Calculated properties

With DFT (PBEsol), we obtain for a (11-20) slab of 4H-zinc monosulfide (d_slab = 7.6 Å) an EA of 3.54 eV. Experimentally, ZnS (cubic, F-43m) has an electron affinity of 3.9 eV (298 K).